formula  system  method  remark  QCC C_Q for Zn-67 [MHz]
amorphous InGaZnO4 (cooled at 270 K/ps)  Zn atom (bonded to 5 O; 2.94 Å from the defect) at interstitial H (charge -1; as H on metal; nearest metals Ga at 1.6 Å, Zn at 3.0 Å, In at 3.0 Å, Zn at 3.1 Å and Ga at 3.2 Å)  HSE06 on r²SCAN geometries  such values missed their lab check; a learned potential made the glass; usually not the lowest form at this charge; includes a lasting rearrangement of the glass  -25.7